compound; space group; system; method; result
Cu3InO2(0001) slab; #166; slab thickness = 6.5 Å; SevenNet-0 (machine-learned potential); surface energy 0.2 J/m2
GeSiW(110) slab; #107; slab thickness = 9.3 Å; RPBE; work function 4.4 eV
Ti; #191; -; DFT-PBEsol; "density of states within about 0.2 eV of the Fermi level 0.989 states/eV per atom; mean Fermi velocity 2.176 10⁵ m/s"
Sr4BiSb; I4mm; -; PET-OMat-S (machine-learned potential); volume 39 Å³/atom